First-principles data

RhBa2Ge [R3m] by r2SCAN+rVV10 → volume scaling exponent of the magnetic moment -1.80, bulk modulus B 17.4 GPa